First-principles data

* Ga$_2$Se$_2$Te monolayer, α-In$_2$Se$_3$ structure, selenium-gallium-selenium-gallium-tellurium from the bottom, coherent reversal path at constant lattice, polar (tetrahedral site at bottom) form: DFT (r2SCAN) (remark: not checked against measurements; the polar form's well is very shallow, if it has one; the gap closes away from the polar form, so it's sensitive to the k-mesh) switching barrier (from the polar form) 32.71 meV per 5-atom cell, switching barrier (back from the reversed form) 14.04 meV per 5-atom cell